formula; case; method; remark; Ni 2p3/2 chemical shift referenced to the substrate's own Ni 2p3/2 line [eV]
bare, unpassivated NiSi(010) (space group No. 62, Pnma setting, b shortest); "surface Ni atom (bonded to 5 Si, and to Ga of the adsorbate; 0.1 Å below the adsorbate-free surface's top heavy atom) beside intact adsorbed GaMe3, surface coverage 0.89 nm⁻²"; PBEsol ΔSCF on r2SCAN+rVV10 geometries; "its lab check passed, but had no case like this; the thin slab distorts; the surface is metastable, as it has a lower form; at best metastable, as a reacted form is lower"; -0.57